DFT results

PBEsol gives CuAgEu<sub>2</sub>As<sub>2</sub> (P-6m2, hexagonal) a volume of 21.2 Å³ per atom.

PBEsol gives SnZnMg<sub>6</sub> (P4/mmm, tetragonal) a density of states within about 0.2 eV of the Fermi level of 0.418 states/eV per atom.

PBEsol gives GaAlAs2 (Cm) (-0.8% biaxial strain in the (100) plane) a hole mass (harmonic mean over directions) of 0.183 m_e, an energy relative to the unstrained cell of 1.554 meV/atom and a mean in-plane stress, positive in tension of -1.335 GPa.

PBE+U gives CoMn3O7 (R-3) a lattice constant a of 7.675 Å and a lattice constant c of 14.49 Å.